{"compound": "SrEuSb2As2", "space_group": "Pm", "method": "GGA-PBEsol", "avg. NN distance at the Eu site (10 neighbors) [Å]": 3.211}